MACE-MPA-0 (machine-learned potential) predicts that SnSi4C5 (space group P3m1) (uniaxial [0001] strain of +2%) has a mean atomic volume of 11.8 Å3/atom.